Relaxed structures from a DFT study of Gd on Ga's site in GaAl7N8 (Cm)

They can include metastable forms and reference structures, such as a clean host or a free molecule. Learned potentials proposed many of the starting structures, and made any amorphous part.

A periodic cell (Al28Ga3GdN32, charge -2), relaxed in HSE06 with forces of up to 0.13 eV/Å left:
64
Lattice="-5.0094 -6.2314 -5.3961 5.0094 -6.2314 5.3961 -5.0098 -6.2314 5.3975" pbc="T T T"
Al -5.005 -7.854 -2.637
Al -2.592 -6.23 -2.042
Al -7.496 -9.389 -1.768
N -4.37 -9.402 -1.78
Al -2.472 -9.379 -1.784
N -4.508 -6.231 -1.774
Al -2.472 -3.082 -1.784
N -2.006 -6.231 -0.083
N -2.063 -12.462 0.033
N -6.968 -9.393 0.034
Ga -5.046 -9.392 0.019
N -1.91 -9.359 0.007
Al -0.005 -9.253 0.005
Ga -0.056 -6.231 -0.047
Al -0.005 -3.209 0.005
N -1.91 -3.102 0.007
Gd -9.774 -12.462 0.094
Al -2.513 -7.786 0.846
Al -2.513 -4.675 0.846
N -4.395 -10.94 0.949
Al -2.509 -10.896 0.936
N -4.402 -7.79 0.877
N 0.622 -7.745 0.892
N 0.622 -4.717 0.892
Al -7.54 -11.06 1.054
N 0.634 -10.545 1.069
N 0.634 -1.916 1.069
Al -4.983 -7.793 2.649
N -1.855 -7.821 2.625
N -1.855 -4.64 2.625
Al -4.963 -14.034 2.729
N -1.905 -14.044 2.74
Al -4.963 -10.89 2.729
N -1.905 -10.88 2.74
Al 0.033 -7.788 2.668
Al 0.032 -4.673 2.668
N -6.809 -14.105 2.79
N -6.809 -10.819 2.79
Al 0.005 -10.838 2.759
N -4.263 -6.231 3.311
Al -2.398 -6.231 3.461
N -4.381 -15.609 3.61
N -4.345 -12.462 3.557
Al -2.453 -12.462 3.623
N -4.381 -9.315 3.61
Al -2.487 -9.303 3.628
N 0.64 -9.29 3.617
N 0.623 -6.231 3.554
Al 2.508 -6.231 3.604
N -1.833 -6.23 5.225
N -1.897 -12.462 5.428
Al -0.001 -12.462 5.413
N -1.959 -9.299 5.43
Ga -0.037 -9.301 5.415
Al 0.047 -6.231 5.367
Al -2.499 -14.038 6.297
Al -2.499 -10.886 6.297
N 0.607 -10.902 6.273
N 0.614 -7.752 6.345
Al 2.5 -7.797 6.332
Al -2.531 -7.632 6.45
Al 0.026 -10.899 8.046
N -1.88 -14 8.098
N -1.88 -10.924 8.098

A periodic cell (Al28Ga3GdN32, charge -1, net moment 1 μB), relaxed in HSE06 with forces of up to 0.12 eV/Å left:
64
Lattice="-5.0094 -6.2314 -5.3961 5.0094 -6.2314 5.3961 -5.0098 -6.2314 5.3975" pbc="T T T"
Al -4.982 -7.838 -2.643
Al -7.514 -9.353 -1.821
N -4.365 -9.382 -1.788
Al -2.477 -9.361 -1.791
N -4.415 -6.231 -1.8
Al -2.512 -6.234 -1.799
Al -2.485 -3.099 -1.8
N -2.193 -12.447 -0.01
N -1.901 -9.355 0.01
N -6.952 -9.326 -0.032
Ga -5.02 -9.342 0.013
Al 0.014 -9.292 0.019
Al -5.001 -6.242 0.011
N -1.968 -6.24 0.001
N -1.946 -3.134 0.006
Al -7.469 -10.85 0.935
N -4.455 -10.931 0.929
Al -2.567 -10.888 0.913
N -4.411 -7.777 0.921
Al -2.522 -7.798 0.91
N 0.61 -7.758 0.885
Al -2.512 -4.677 0.895
N 0.606 -4.631 0.875
N 0.713 -10.647 1.045
N 0.752 -1.783 1.088
N -6.873 -14.022 2.746
Al -4.996 -14.024 2.724
N -1.888 -14.028 2.681
N -6.887 -10.911 2.732
Al -4.997 -10.929 2.708
N -1.869 -10.915 2.679
Al 0.03 -10.859 2.733
N -1.862 -7.819 2.679
Al 0.02 -7.792 2.665
N -1.86 -4.638 2.669
Al 0.02 -4.644 2.657
Al -5.029 -7.805 2.763
N -4.242 -6.187 3.285
N -4.352 -9.415 3.548
Al -2.413 -6.223 3.52
N -4.412 -15.591 3.596
N -4.364 -12.477 3.553
Al -2.467 -12.464 3.579
Al -2.485 -9.363 3.574
N 0.633 -9.306 3.583
N 0.537 -6.221 3.556
Al 2.436 -6.246 3.563
Al -5.024 -9.28 5.338
N -1.896 -12.455 5.379
Ga -5.025 -12.429 5.377
N -1.927 -9.361 5.374
Ga -0.001 -9.339 5.379
Gd -4.948 -6.27 5.357
N -1.953 -6.228 5.395
Al 0.014 -6.229 5.385
Al -2.513 -14.006 6.265
Al -2.517 -10.902 6.275
N 0.608 -10.916 6.259
Al -2.433 -7.836 6.343
N 0.56 -7.768 6.335
Al 2.453 -7.807 6.285
N -1.951 -14.019 8.048
Al 0.016 -10.89 8.019
N -1.9 -10.917 8.083

A periodic cell (Al28Ga3GdN32), relaxed in DD-RSH-CAM:
64
Lattice="-5.0094 -6.2314 -5.3961 5.0094 -6.2314 5.3961 -5.0098 -6.2314 5.3975" pbc="T T T"
Al -4.99 -7.846 -2.653
N -4.364 -9.389 -1.808
Al -2.473 -9.362 -1.793
Al -7.517 -9.349 -1.807
N -4.416 -6.231 -1.827
Al -2.51 -6.23 -1.803
Al -2.473 -3.098 -1.792
N -6.98 -12.461 0.004
Al -5.008 -12.462 0.01
Ga -5.016 -9.356 -0.012
N -1.891 -9.362 0.008
N -6.95 -9.324 -0.015
Al -4.988 -6.23 -0.018
N -1.957 -6.231 -0.003
N -1.891 -3.099 0.009
N -4.453 -10.923 0.948
Al -2.57 -10.888 0.918
Al -7.463 -10.85 0.943
N -4.384 -7.776 0.862
Al -2.497 -7.797 0.891
N 0.628 -7.776 0.915
Al -2.497 -4.664 0.891
N 0.628 -4.685 0.914
N 0.706 -10.668 1.042
N 0.706 -1.792 1.042
Al -4.989 -7.796 2.624
N -6.888 -14.022 2.737
Al -5.005 -14.02 2.728
N -1.894 -14.026 2.695
N -6.888 -10.901 2.737
Al -5.005 -10.904 2.728
N -1.893 -10.898 2.695
Al 0.02 -10.846 2.743
N -1.875 -7.817 2.677
Al 0.009 -7.793 2.684
Al 0.009 -4.668 2.684
N -1.875 -4.644 2.677
N -4.285 -6.23 3.303
Al -2.434 -6.23 3.523
N -4.414 -15.594 3.601
N -4.368 -12.462 3.559
Al -2.47 -12.462 3.591
N -4.414 -9.329 3.602
Al -2.508 -9.342 3.589
N 0.645 -9.303 3.588
N 0.536 -6.23 3.58
Al 2.429 -6.23 3.571
Al -4.987 -15.522 5.42
Ga -5.014 -12.462 5.386
N -1.882 -12.462 5.39
Al -4.987 -9.401 5.42
N -1.94 -9.367 5.381
Ga -0.007 -9.336 5.384
Gd -4.957 -6.232 5.383
N 2.829 -6.23 5.393
Al -2.494 -14.005 6.29
Al -2.494 -10.918 6.29
N 0.625 -10.916 6.258
Al -2.454 -7.842 6.339
N 0.557 -7.77 6.344
Al 2.44 -7.803 6.314
Al 0.02 -10.896 8.02
N -1.891 -14.005 8.091
N -1.891 -10.919 8.091

A periodic cell (Al28Ga3GdN32, charge -1, net moment 1 μB), relaxed in DD-RSH-CAM with forces of up to 0.12 eV/Å left:
64
Lattice="-5.0094 -6.2314 -5.3961 5.0094 -6.2314 5.3961 -5.0098 -6.2314 5.3975" pbc="T T T"
Al -4.979 -7.84 -2.644
Al -7.513 -9.353 -1.82
N -4.365 -9.383 -1.79
Al -2.477 -9.361 -1.791
N -4.414 -6.231 -1.802
Al -2.511 -6.233 -1.799
Al -2.485 -3.098 -1.8
N -6.963 -12.46 0
N -2.202 -12.447 -0.01
N -1.902 -9.355 0.01
N -6.953 -9.325 -0.031
Ga -5.019 -9.343 0.011
Al 0.016 -9.291 0.021
Al -5.001 -6.241 0.01
N -1.968 -6.239 0
N -1.947 -3.133 0.007
N -4.455 -10.931 0.93
Al -2.569 -10.889 0.913
Al -7.469 -10.848 0.936
N -4.41 -7.776 0.918
Al -2.521 -7.797 0.909
N 0.61 -7.76 0.888
Al -2.513 -4.677 0.895
N 0.608 -4.633 0.878
N 0.715 -10.642 1.048
N 0.753 -1.788 1.09
N -6.872 -14.023 2.746
Al -4.996 -14.024 2.724
N -1.888 -14.028 2.681
N -6.885 -10.91 2.733
Al -4.996 -10.929 2.707
N -1.869 -10.915 2.68
Al 0.031 -10.855 2.732
N -1.863 -7.818 2.678
Al 0.019 -7.793 2.666
N -1.86 -4.638 2.669
Al 0.019 -4.645 2.658
Al -5.026 -7.804 2.757
N -4.241 -6.187 3.281
N -4.352 -9.415 3.548
Al -2.415 -6.222 3.519
N -4.412 -15.59 3.596
N -4.363 -12.477 3.551
Al -2.467 -12.464 3.578
Al -2.486 -9.363 3.574
N 0.634 -9.305 3.582
N 0.535 -6.222 3.556
Al 2.433 -6.245 3.563
Al -5.022 -9.284 5.341
N -1.897 -12.455 5.379
Ga -5.022 -12.431 5.378
N -1.928 -9.361 5.374
Ga 0 -9.339 5.379
Gd -4.951 -6.27 5.357
Al 0.015 -6.229 5.387
Al -2.514 -14.007 6.266
Al -2.517 -10.902 6.275
N 0.609 -10.917 6.259
Al -2.436 -7.838 6.344
N 0.559 -7.768 6.337
Al 2.45 -7.806 6.286
N -1.95 -14.017 8.048
Al 0.019 -10.891 8.017
N -1.899 -10.917 8.083

A periodic cell (Al28Ga3GdN32, charge -2), relaxed in DD-RSH-CAM with forces of up to 0.13 eV/Å left:
64
Lattice="-5.0094 -6.2314 -5.3961 5.0094 -6.2314 5.3961 -5.0098 -6.2314 5.3975" pbc="T T T"
Al -5.004 -7.855 -2.638
Al -2.591 -6.23 -2.039
Al -7.497 -9.387 -1.77
N -4.368 -9.402 -1.782
Al -2.47 -9.379 -1.784
N -4.508 -6.231 -1.773
Al -2.47 -3.082 -1.784
N -2.004 -6.231 -0.078
N -2.077 -12.462 0.031
N -6.967 -9.387 0.031
Ga -5.043 -9.389 0.017
N -1.91 -9.359 0.008
Al -0.004 -9.253 0.009
Ga -0.051 -6.231 -0.044
Al -0.004 -3.209 0.008
N -1.91 -3.102 0.008
Gd -9.778 -12.462 0.093
Al -2.513 -7.786 0.848
Al -2.513 -4.675 0.848
Al -2.515 -10.896 0.935
N -4.401 -7.788 0.878
N 0.624 -7.747 0.894
N 0.624 -4.715 0.894
N -4.399 -10.94 0.951
Al -7.539 -11.054 1.053
N 0.635 -10.543 1.071
N 0.635 -1.919 1.071
Al -4.981 -7.792 2.648
N -1.855 -7.821 2.626
N -1.855 -4.64 2.627
Al -4.966 -14.034 2.729
N -1.905 -14.043 2.737
Al -4.966 -10.89 2.729
N -1.905 -10.881 2.737
Al 0.032 -7.789 2.668
Al 0.032 -4.672 2.668
N -6.81 -14.105 2.789
N -6.81 -10.819 2.789
Al 0.006 -10.837 2.758
N -4.258 -6.231 3.307
Al -2.395 -6.231 3.461
N -4.382 -15.609 3.61
N -4.346 -12.462 3.555
Al -2.454 -12.462 3.621
N -4.382 -9.315 3.61
Al -2.488 -9.305 3.626
N 0.642 -9.29 3.614
N 0.621 -6.231 3.553
Al 2.503 -6.23 3.602
N -1.834 -6.23 5.226
N -1.898 -12.462 5.427
Al -0.001 -12.462 5.413
N -1.958 -9.305 5.427
Ga -0.034 -9.303 5.414
Al 0.047 -6.231 5.367
Al -2.499 -14.037 6.297
Al -2.499 -10.887 6.298
N 0.609 -10.905 6.274
N 0.61 -7.753 6.347
Al 2.494 -7.797 6.332
Al -2.53 -7.638 6.449
Al 0.029 -10.901 8.044
N -1.878 -13.999 8.099
N -1.879 -10.925 8.099

A periodic cell (Al28Ga3GdN32, charge +1, net moment 1 μB), relaxed in DD-RSH-CAM:
64
Lattice="-5.0094 -6.2314 -5.3961 5.0094 -6.2314 5.3961 -5.0098 -6.2314 5.3975" pbc="T T T"
Al -5.002 -7.826 -2.651
N -4.369 -9.372 -1.806
Al -2.483 -9.349 -1.778
N -4.418 -6.23 -1.81
Al -2.514 -6.23 -1.793
Al -2.483 -3.111 -1.778
Al -5.002 -12.462 0.029
N -2.132 -12.462 0.002
Ga -5.018 -9.365 -0.013
N -1.896 -9.359 0.017
N -6.954 -9.328 0
Al 0.01 -9.296 0.036
Al -4.997 -6.23 -0.016
N -1.956 -6.23 0.006
Ga -0.006 -6.23 0.001
Al 0.01 -3.164 0.036
N -1.896 -3.101 0.017
Al -2.555 -10.893 0.928
N -4.381 -7.768 0.878
Al -2.488 -7.797 0.895
N 0.627 -7.785 0.922
Al -2.488 -4.663 0.895
N 0.626 -4.676 0.921
Al -7.475 -10.85 0.955
N -4.445 -10.923 0.955
N 0.677 -10.717 1.027
N 0.677 -1.743 1.027
Al -5.037 -7.887 2.593
N -6.891 -14.02 2.74
Al -5.006 -14.008 2.737
N -1.9 -14.025 2.708
N -6.891 -10.903 2.739
Al -5.006 -10.915 2.737
N -1.9 -10.898 2.708
Al 0.007 -10.866 2.746
N -1.866 -7.823 2.682
Al 0.022 -7.808 2.687
Al 0.022 -4.653 2.687
N -1.866 -4.637 2.682
N -4.235 -6.23 3.147
Al -2.304 -6.23 3.525
N -4.416 -15.597 3.616
Al -2.504 -15.575 3.6
N -4.371 -12.462 3.575
Al -2.476 -12.462 3.602
N -4.416 -9.326 3.616
Al -2.504 -9.348 3.6
N 0.641 -9.32 3.59
N 0.522 -6.23 3.593
Al 2.414 -6.23 3.586
Gd -4.914 -6.23 5.282
N -1.886 -12.462 5.401
N -1.944 -9.364 5.396
Ga -0.008 -9.327 5.383
N -1.986 -6.23 5.397
Al -2.502 -14.003 6.293
Al -2.502 -10.92 6.293
N 0.629 -10.924 6.274
Al 2.454 -7.799 6.324
Al -2.465 -7.841 6.351
N 0.564 -7.769 6.352
Al -0.028 -10.805 7.989
N -1.901 -14.006 8.107
N -1.901 -10.917 8.107

A periodic cell (Al28Ga3GdN32, charge +2), relaxed in DD-RSH-CAM with forces of up to 0.26 eV/Å left:
64
Lattice="-5.0094 -6.2314 -5.3961 5.0094 -6.2314 5.3961 -5.0098 -6.2314 5.3975" pbc="T T T"
Al -5.003 -7.8 -2.629
Al -7.511 -9.373 -1.825
Al -2.542 -9.275 -1.772
N -4.404 -6.231 -1.773
Al -2.493 -6.231 -1.782
Al -2.542 -3.187 -1.772
N -4.397 -9.305 -1.742
N -6.914 -9.325 -0.046
N -1.902 -9.302 0.002
Al -0.001 -9.299 0.017
N -2.005 -6.231 0.023
Ga -0.063 -6.231 -0.026
N -1.903 -3.16 0.002
Al -0.001 -3.163 0.017
N -6.905 -12.462 0.066
Al -4.932 -12.462 0.117
Ga -4.982 -9.324 0.051
N -4.313 -10.936 0.938
Al -2.414 -10.85 0.853
N 0.581 -7.775 0.861
N 0.581 -4.687 0.861
Al -7.391 -10.741 1.023
Al -2.533 -7.764 0.954
N -4.442 -7.729 1.042
Al -2.533 -4.698 0.954
N 0.732 -10.637 1.088
N 0.732 -1.825 1.088
Al 0.11 -7.919 2.643
Al 0.11 -4.543 2.643
Al -4.929 -14.017 2.74
N -1.888 -14.021 2.659
Al -4.928 -10.908 2.739
N -1.888 -10.904 2.658
Al -5.305 -7.876 2.702
N -1.826 -7.814 2.695
N -1.825 -4.648 2.695
N -6.818 -14.008 2.761
N -6.818 -10.917 2.761
Al 0.006 -10.894 2.767
Al 2.41 -6.231 3.369
N -4.428 -15.646 3.614
N -4.348 -12.462 3.574
Al -2.467 -12.462 3.568
N -4.428 -9.279 3.614
Al -2.502 -9.32 3.571
Al -1.624 -6.231 3.579
N 0.409 -6.231 3.595
N 0.612 -9.388 3.655
N 3.245 -6.231 5.051
N -1.905 -9.368 5.35
Gd -4.29 -6.232 5.345
N -1.899 -12.463 5.373
Al -0.001 -12.462 5.439
Ga 0.027 -9.37 5.447
Al -2.569 -14.026 6.187
Al -2.569 -10.899 6.187
Al 2.595 -7.844 6.25
N 0.696 -7.757 6.334
N 0.567 -10.964 6.438
Al -2.382 -7.953 6.419
N -2.168 -14.152 7.986
N -2.168 -10.773 7.986
Al -0.295 -10.818 8.098
N -0.614 -12.462 9.106

A periodic cell (Al28Ga3GdN32, charge -2, net moment 2 μB), relaxed in DD-RSH-CAM:
64
Lattice="-5.0094 -6.2314 -5.3961 5.0094 -6.2314 5.3961 -5.0098 -6.2314 5.3975" pbc="T T T"
Al -4.965 -7.827 -2.643
N -4.375 -9.381 -1.786
Al -2.488 -9.362 -1.788
Al -7.488 -9.333 -1.825
N -4.408 -6.23 -1.764
Al -2.508 -6.23 -1.78
Al -2.488 -3.099 -1.788
N -6.94 -12.462 0.005
N -6.939 -9.333 -0.028
Ga -5.01 -9.341 0.015
N -1.957 -9.321 0.022
N -1.978 -6.23 0.018
Ga -0.019 -6.23 -0.016
N -1.957 -3.14 0.021
N -4.452 -10.931 0.936
Al -2.557 -10.887 0.894
N -4.427 -7.775 0.929
Al -2.537 -7.784 0.924
N 0.589 -7.817 0.86
Al -2.537 -4.676 0.924
N 0.589 -4.643 0.86
Al -7.446 -10.855 0.953
N 0.767 -10.657 1.109
N 0.767 -1.805 1.11
Al 0.028 -7.818 2.648
Al 0.028 -4.643 2.648
Al -4.983 -14.001 2.716
N -1.861 -14.01 2.676
Al -4.983 -10.923 2.717
N -1.861 -10.913 2.676
N -1.847 -7.825 2.679
N -1.847 -4.636 2.679
N -6.865 -14.014 2.755
N -6.865 -10.909 2.755
Al 0.044 -10.865 2.752
Al -5.026 -7.811 2.758
N -4.197 -6.23 3.259
Al -2.39 -6.23 3.525
N 0.53 -6.23 3.539
N -4.346 -15.514 3.554
N -4.356 -12.462 3.555
Al -2.462 -12.462 3.575
N -4.346 -9.41 3.555
Al -2.479 -9.359 3.571
N 0.634 -9.311 3.61
Al 2.43 -6.23 3.559
Gd -4.953 -6.233 5.315
Al -5.027 -15.652 5.352
N -1.91 -12.462 5.38
Al -0.003 -12.462 5.444
N -1.93 -9.359 5.368
Ga 0 -9.351 5.411
Al -5.027 -9.271 5.353
Al 0.036 -6.23 5.379
N 2.775 -6.23 5.384
Al -2.538 -14.026 6.26
Al -2.537 -10.898 6.26
N 0.583 -10.917 6.324
Al -2.436 -7.837 6.349
N 0.558 -7.761 6.332
Al 2.453 -7.805 6.29
N -1.958 -14.018 8.048
N -1.958 -10.905 8.048
Al -0.016 -10.881 8.153
